Computed values

## La3CrIn3Ge2 [P-62m]
DFT (r2SCAN) results
5s-projected electron count per In site in the occupied bands: 1.1
E_F-referenced center of mass of the occupied In 5s partial DOS: -5.68 eV
5p-projected electron count per In site in the occupied bands: 2.0
E_F-referenced center of mass of the occupied In 5p partial DOS: -2.59 eV
4s-projected electron count per Ge site in the occupied bands: 1.3
E_F-referenced center of mass of the occupied Ge 4s partial DOS: -8.36 eV

## Sc3ZrP4 [Cmmm, no. 65]
DFT (r2SCAN) results
electric field gradient (EFG) V_zz at zirconium nuclei: 0.72 ×10²¹ V/m²
electric field gradient asymmetry η at the zirconium nucleus: 0.37
size of the Zr NMR quadrupolar coupling C_Q: 3.05 MHz
highest zero-field quadrupole resonance frequency of the Zr nuclei: 0.893 MHz

## Ca2PN3 [Cmce, no. 64]
DFT (r2SCAN) results
electron DOS effective mass: 0.68 mₑ
effective DOS N_c (T = 300 K): 1.4e+19 per cm³
energy offset of the second conduction band from the first: 0.07 eV
effective mass of a hole (m*_h): 0.89 mₑ
hole DOS effective mass: 2.6 mₑ
N_V (300 K): 1e+20 per cm³

## SrCa2SnH2 [Cmcm]
DFT (r2SCAN) results
size of the H NMR quadrupolar coupling C_Q: 0.0046 MHz
highest zero-field quadrupole resonance frequency of the H nuclei: 0.0046 MHz

## ScPtZn [Cmcm, no. 63]
DFT (r2SCAN) results
CIELAB lightness L*: 74
colour parameter a*: 2
color parameter b*: 11
CIELAB chroma: 11

## Ag2CuInF6 [P21/c, no. 14]
hybrid DFT (HSE06) results
computed E_gap: 0.44 eV

## Nb3CAs [Cmcm, no. 63]
DFT (r2SCAN) results
elastic constant C44: 46.4 GPa
elastic constant C55: 122 GPa
elastic constant C66: 142 GPa

## Ba2OSe [P4/nmm, no. 129]
r²SCAN + SOC results
valence-band spin-splitting energy: 0.00 meV
k-linear spin-splitting coefficient of the valence band: 0.00 eV Å
SOC-induced conduction-band spin splitting: 0.00 meV
conduction band spin splitting parameter α_c: 0.00 eV Å

## β-technetium trichloride
r²SCAN+rVV10 results
energy above hull (E_hull): 18 meV/atom
energy of cohesion: 3.61 eV/atom
ρ: 3.98 g/cc

## La3Mg3PdPt2 [P-62m, no. 189]
DFT (r2SCAN) results
nearest-neighbour bond length d(Mg–Pd): 2.75 Å
nearest-neighbour bond length d(Mg–Pt): 3.03 Å
nearest-neighbour bond length d(La–Pt): 3.10 Å

## Tl2LaNpS4 [P2/m, no. 10]
r²SCAN+rVV10 results
largest sphere-integrated spin magnetic moment: 3.64 μ_B

## Sc4AuAl3 [P4/mmm, no. 123]
DFT (r2SCAN) results
intraband plasma frequency: 3.19 eV
rms Fermi velocity ⟨v_F²⟩^(1/2): 3.71 ×10⁵ m/s
ρλ: 19.4 ×10⁻¹⁶ Ω m²
minimum unscreened plasma frequency: 2.37 eV
maximum plasma energy ħω_p: 3.53 eV
ρλ along the most favorable axis: 16.0 ×10⁻¹⁶ Ω m²

## (NH4)2Pd(C2O4)2·2H2O [P21/c, no. 14]
hybrid DFT (HSE06) results
computed E_gap: 4.36 eV

## CsMn(HSO4)(SO4)·2H2O [P1, no. 1]
r²SCAN+U shifted to the HSE06 gap results
direct-transition absorption onset at α = 1 × 10⁴ cm⁻¹: 7.44 eV
computed energy difference ΔE (absorption onset minus band gap): 1.81 eV
direct-transition absorption onset at α = 10 × 10⁴ cm⁻¹: 8.01 eV
direct-transition absorption coefficient α(589 nm): 0.00 per μm
limiting efficiency of a 0.5-micrometre-thick solar cell based on the direct absorption spectrum: 0.0 %

## Ca3Zn3Si [C2/m]
DFT (r2SCAN) results
interband imaginary permittivity ε″ at 3 eV: 12
interband imaginary permittivity ε″ at 5 eV: 4.2

## Rh6ZnGa5 [Cmmm]
DFT (r2SCAN) results
intraband plasma frequency: 4.82 eV
rms Fermi velocity ⟨v_F²⟩^(1/2): 8.66 ×10⁵ m/s
ρλ: 20.7 ×10⁻¹⁶ Ω m²
minimum unscreened plasma frequency: 4.69 eV
maximum plasma energy ħω_p: 4.90 eV
ρλ along the most favorable axis: 18.9 ×10⁻¹⁶ Ω m²